Computed values

a Σ5(310) grain boundary in Mo with S for its roomy atom / LDA (SIESTA, unrelaxed, minimal basis) / specific resistance γR 0.6809 fΩ m²
S-doped Cu Σ13(510) GB (S_i at site 1 + S_Cu at the tight site) / r2SCAN (our DFT code, on a learned potential's structure) / specific resistance γR 0.944 fΩ m²